Crystal; Symmetry; Theory; Remark; net magnetic moment μ [μ_B/atom]
Ca3Rh4Ga4; I-43m; r²SCAN; -; 0.00
spinel MgSc2Te4; -; HSEsol; -; 0.00
Sr5Ga6O14; Cmc21; r²SCAN; -; 0.00
SrAu3Al3; Pmmn; r²SCAN; -; 0.00
SrPd2Zn2; I4/mmm; r²SCAN; -; 0.00
ZrPt5Ga; P4/mmm; r²SCAN; -; 0.00
Bi8In3Nb4MoO28; P1; r²SCAN; the magnetic order is undecided; 0.07
ZnIn2SnP4; I-42m; HSE06+D3; -; 0.00
hafnium disilicide; Fddd; r²SCAN; -; 0.00
Ta3Re; Fm-3m; r²SCAN; -; 0.00
ScNbNi6; Pmm2; MS2; -; 0.00
Y3IrO6; R-3; r2SCANh; -; 0.00
W31Cd; Fm-3m; LDA; -; 0.00
Cs8CaMg3(SeO4)8·24H2O; P-1; r²SCAN; -; 0.00
ordered Mg0.25Cd0.75CO3; R-3; r²SCAN; -; 0.00
SrPbGeO4; P212121; r²SCAN; -; 0.00
Sc2Au2Tl; P4/mbm; r2SCAN+rVV10; -; 0.00
MgCoNi; Amm2; r²SCAN; -; 0.66
La2Pd7Al12; P-6; r²SCAN; -; 0.00
Co3Ni7; C2/m; r²SCAN; -; 1.08
La7InAl7ZrO24; Cm; r2SCANh; -; 0.00
Ca7GeRu16O48; P31m; r²SCAN; -; 0.00
ScPt2In2; Pmmn; r2SCAN+rVV10; -; 0.00
Sc2OsIr; Fm-3m; r²SCAN; -; 0.00